First-principles data

## NbTiO₄ [Cmmm]
PBEsol results
shear modulus of elasticity: 98 GPa
E: 258 GPa

## Fe₅P₄O₁₆ [P-1]
r2SCAN+U results
bulk modulus K: 74 GPa

## Au₂Ti₅C₃ [R-3m]
r2SCAN, for the best-conducting or the mean polarisation results
remark: above a zero of ε1 at 0.38 eV that is too damped to count
ħω_p of the lowest plasmon (most conductive polarisation or polarisation average): 11.72 eV

## Nb₄ScC₄ [I4/m]
r2SCAN results
ρ: 6.73 g/cm3
energy relative to competing phases: -10 meV atom⁻¹
cohesive energy (E_coh): 7.44 eV per atom
density of states at the Fermi energy: 0.20 per eV per atom

## InZn₂AgS₄ [I-4], temperature: 300
r2SCAN results
lattice thermal conductivity along the most conductive direction at 300 K (BTE, r2SCAN): 4.22 W/(m·K)
isotopically pure average lattice thermal conductivity at 300 K (r2SCAN, BTE): 3.95 W/(m·K)
proportion of heat-carrying phonon scattering due to four-phonon interactions in an r2SCAN BTE calculation at 300 K: 27.1 %
Λ_50 at 300 K (phonon BTE, r2SCAN): 89.1 nm
a-axis lattice thermal conductivity at 300 K (r2SCAN, phonon BTE): 4.22 W/(m·K)
lattice contribution to the thermal conductivity along b at 300 K (Boltzmann transport, r2SCAN meta-GGA): 4.22 W/(m·K)

## (210)-oriented Sn₂AlZr₅ surface [I4/mcm]
r2SCAN results
work function Φ: 3.94 eV

## Co₈MnHf₃ [R3m]
r2SCAN results
net magnetic moment μ: 1.12 μB per atom

## Re₄As₆Se₃ [R3m]
Boltzmann equation in r2SCAN results
relative coherence contribution to the lattice thermal conductivity at 300 K (BTE, r2SCAN): 0.56 %
mean relative phonon linewidth at 300 K (BTE, r2SCAN): 0.28 %

## Co₈TaZr₃ [R3m]
r2SCAN+DMFT at 600 K with a fixed double counting results
remark: with mostly assumed scattering
paramagnetic DMFT electronic thermal conductivity at 600 K: 24.0 W/(m·K)

## RbK₂HoP₂O₈ [P-3m1]
HSE06 results
remark: 4f levels left out
calculated electronic band gap: 6.75 eV

## Cr₃GaMg₂S₈ [R-3m]
HSE06 results
HSE06 BTE mean free path Λ_50 at 50% thermal conductivity accumulation at 300 K: 128.1 nm
proportion of heat-carrying phonon scattering due to 4-phonon interactions at 300 K (Peierls-Boltzmann equation, HSE06 hybrid functional): 4.6 %

## CoCrO4 [Cmcm]
r2SCAN results
largest site-resolved magnetic moment: 2.48 Bohr magnetons
magnetisation μ_0M: 0.00 T
energy advantage of parallel spin alignment over the best alternative arrangement: -51 meV per magnetic atom